First-principles data

At the r2SCAN level, dicobalt phosphide (Pnma) shows a Co 3d orbital occupancy per atom of 7.9, an occupied Co 3d band centre relative to EF of -2.37 eV, a P 3p orbital occupancy per atom of 3.7 and an occupied P 3p band centre relative to EF of -5.92 eV.
At the r2SCAN+rVV10 level, C26H32N2O13 (C2) shows a C 2p orbital occupancy per atom of 2.6, a DOS-weighted average of E − E_VBM over occupied C 2p states of -5.47 eV, a H 1s orbital occupancy per atom of 0.6, a DOS-weighted average of E − E_VBM over occupied H 1s states of -5.99 eV, an O 2p orbital occupancy per atom of 4.5 and a DOS-weighted average of E − E_VBM over occupied O 2p states of -4.38 eV.
According to r2SCAN, BiCuO2 (C2/m) has a Bi 6s orbital occupancy per atom of 1.7, a DOS-weighted average of E − E_VBM over occupied Bi 6s states of -9.12 eV, a Bi 6p orbital occupancy per atom of 1.4, a DOS-weighted average of E − E_VBM over occupied Bi 6p states of -4.37 eV, a Cu 3d orbital occupancy per atom of 9.6 and a DOS-weighted average of E − E_VBM over occupied Cu 3d states of -1.12 eV.
At the r2SCAN level, GeLi2RaS4 (I-42m) shows a Ge 4s orbital occupancy per atom of 1.2, a DOS-weighted average of E − E_VBM over occupied Ge 4s states of -9.49 eV, a Ge 4p orbital occupancy per atom of 2.2, a S 3p orbital occupancy per atom of 5.0 and a DOS-weighted average of E − E_VBM over occupied S 3p states of -1.55 eV.
At the r2SCAN level, Ag4AlLa (F-43m) shows an Al 3p orbital occupancy per atom of 2.6 and a DOS-weighted average of E − E_VBM over occupied Al 3p states of -1.87 eV.
According to r2SCAN, Ga2Ti3V (P-3m1) has a Ga 4p orbital occupancy per atom of 2.7 and an occupied Ga 4p band centre relative to EF of -2.54 eV.
At the r2SCAN level, IrRhScY (F-43m) shows an Y 4d orbital occupancy per atom of 2.2, an occupied Y 4d band centre relative to EF of -2.91 eV, a Sc 3d orbital occupancy per atom of 1.7, an occupied Sc 3d band centre relative to EF of -2.54 eV, a Rh 4d orbital occupancy per atom of 8.4 and an occupied Rh 4d band centre relative to EF of -2.55 eV.
At the r2SCAN level, LiCm2RuO6 (P21/c) shows a Cm 6d orbital occupancy per atom of 1.2, an occupied Cm 6d band center relative to the VBM of -3.51 eV, a Cm 5f orbital occupancy per atom of 7.1, an occupied Cm 5f band center relative to the VBM of -1.08 eV, a Ru 4d orbital occupancy per atom of 5.6 and a DOS-weighted average of E − E_VBM over occupied Ru 4d states of -4.19 eV.